Computed values

Within PBE0-D3(BJ), the gas-phase reaction GaMe2(OAc) → GaMe2 + OAc is found to have a Ga-L bond length in the reactant (L = leaving ligand, bound through O) of 2.033 Å, a sum of Wiberg-Mayer bond orders to the leaving ligand of 0.80, a QTAIM charge of the leaving ligand in the reactant of -0.71 e and an electronic dissociation energy with fragments kept at their geometries in the reactant of 499 kJ/mol.

The etch step (*N)2(*NH)SiF + SF4(g) → (*N)2SiF2 + *NH(SF3) (SF4 breaking the Si-N back bond (to *NH)) on β-Si3N4(0001) with 6.0 NH2 and 6.0 NH per nm² (1.50 nm² cell) was studied in ωB97M-V//r²SCAN+rVV10 (remark: not checked against measurements), where its ΔE<sub>rxn</sub> (separated reactants → product) equals 3.24 eV.

Within r²SCAN+rVV10, a 4-atom Cu cluster on α-cristobalite SiO2(101) with 2.4 OSiMe3 and 2.4 OH per nm² (unreacted with the surface) (remark: this method missed its lab check; may include a change of the surface itself; an atom lies within the surface; the flat form isn't level) is found to have an energy of the heaped or upright form less the flat-lying form of -0.26 eV.

An O atom (bonded to 3 In and 1 Zn; 3.38 Å from the defect) at an O vacancy (charge 0; the missing O was bonded to 2 Ga and 1 Zn; nearest metals Ga at 1.5 Å, Ga at 1.6 Å, Zn at 1.9 Å, Zn at 3.1 Å and Ga at 3.7 Å) in InGaZnO<sub>4</sub> in a low-density amorphous state at 5.24 g/cm³ was studied in LAK on r²SCAN geometries (remark: such values missed their lab check; a learned potential made the glass; the sign means little, as η is near 1), where its oxygen-17 quadrupolar coupling C_Q equals -2.30 MHz.

RP-structured Ba<sub>3</sub>Ti<sub>2</sub>O<sub>7</sub> ((001) film at -2% biaxial strain, space group I4/mmm, the ideal Ruddlesden-Popper cell's axes a ≤ b, single domain at 0 K and fixed strain) was studied in DFT (PBEsol) (remark: the same calculation in r2SCAN+rVV10 missed its lab check), where its orientationally averaged static dielectric constant equals 143, its through-thickness static relative permittivity equals 35.9, its a-axis static dielectric constant equals 197, its static permittivity ε<sub>b</sub> equals 197 and its zero-frequency relative permittivity for E ∥ c equals 35.9.

LuAlB4 [Cmmm] (r2SCAN structure, axes c < a < b) was studied in PBEsol + Boltzmann transport with a constant mean free path (remark: the same calculation in r2SCAN missed its lab check; so anisotropic that a polycrystal's value can lie far from the mean), where its n<sub>H</sub>(295 K) from the magnitude of the mean Hall coefficient equals 6.54 ×10²² cm⁻³ and its Hall mobility at 295 K normalized to a 1 nm mean free path equals 0.438 cm² V⁻¹ s⁻¹.

The reaction C6H17N2Si* + H2 → SiMe2(NMe2)2 + H* at a full inhibitor layer of bis(dimethylamino)dimethylsilane (bound by SiMe2(NMe2)2 → SiC6H17N2* + ½ H2; 0.7 per nm²) on bare Co(0001) slab (1.47 nm² cell, gas at 10 Pa) was studied in transition-state theory on optB88-vdW//r²SCAN+rVV10 (remark: r2SCAN+rVV10 missed its lab check on layers' densities and losses; a higher saddle may lie on the way; includes a rearrangement of the surface), where its Arrhenius activation energy of the reaction from the adsorbed state at 250 °C equals 0.38 eV and its log10 of the first-order rate constant for reaction of the adsorbed species, in s⁻¹, at 250 °C equals 11.7.

the surface reaction CH<sub>2</sub>C(CH)N(ads) + O(ads) → CHC(CH)N(ads) + OH(ads) on Mo(111) was studied in r²SCAN+rVV10//rev-vdW-DF2 (remark: not checked against measurements), where its reaction energy with each species adsorbed separately equals 0.38 eV.

Within r2SCAN meta-GGA, the (0001) intrinsic stacking fault with ...ABABCBCB... stacking in GaN [P6<sub>3</sub>mc] is found to have a normal displacement across the fault (positive for expansion) of 0.006 Å and a potential energy offset for electrons across the fault, cation-face side minus anion-face side of -0.092 eV.

An O atom (bonded to H and C, and to Ir of the surface) of intact adsorbed hexafluoroacetylacetone (enol) on Ir(111), with a quarter layer of O in fcc hollows (2×2) (coverage 0.98 per nm²) was studied in r²SCAN+rVV10 (remark: a bond of the surface opens), where its O–H bond length equals 0.97 Å, its O–C bond length equals 1.49 Å, its O–Ir bond length to the surface equals 2.17 Å and its height z (z = 0 at the top heavy atom of the adsorbate-free surface) equals 0.9 Å.

A C atom (bonded to H, 2 C and Ru; C-C 1.44 to 1.46 Å, C-Ru 2.12 Å; one of 2 alike) of intact adsorbed Ru(EtCp)2 on bare RuAl(110) surface (coverage 1.00 per nm²) was studied in PBEsol ΔSCF on r²SCAN+rVV10 geometries (remark: not checked against measurements; partly dissociated, with a bond stretched by over 18%; at best metastable, as a reacted form is lower), where its C 1s binding energy shift relative to C bonded to H, 2 C and Ru in gas-phase Ru(EtCp)2 (1.43, 1.43 and 2.18 Å from its heavy neighbors), with the adsorbate-free surface's work function added equals -0.83 eV.

Within PBE0-D3(BJ)//ωB97X-D3(BJ), the product complex of the gas-phase ligand exchange Ir(acac)(CO)2 + BCl3 → IrCl(CO)2 + BCl2OC(CH3)(CHC(CH3)(O)) (singlet; acac: acetylacetonate) (remark: not checked against measurements) is found to have a relative enthalpy at 298 K (vs. separated reactants) of -131.6 kJ/mol.